Simulation summary

Q: What does r²SCAN + Landauer transport give for Sn impurity at the bcc W Σ5 (310)[001] symmetric tilt GB (substituting for W, 1.26 solute atoms per nm²) (remark: this method missed its lab check on pure metals' clean boundaries; may not be converged)?
A: The change in specific resistance relative to the clean grain boundary is 0.22 fΩ m², the RA product is 1.35 fΩ m², the mean electron reflection probability is 54.0 % and the Landauer–Büttiker conductance per unit area is 0.4000 ×10¹⁵ S/m².

Task: estimate the r²SCAN + Landauer transport result for titanium at the symmetric [1-10] tilt boundary Σ3 (112) of fcc rhodium (substituting for Rh, 5.65 solute atoms per nm²) (remark: this method missed its lab check on pure metals' clean boundaries; may not be converged).
Answer: change in specific resistance relative to the clean grain boundary 0.204 fΩ m², RA product 0.572 fΩ m², mean electron reflection probability 56.9 % and Landauer–Büttiker conductance per unit area 0.9962 ×10¹⁵ S/m²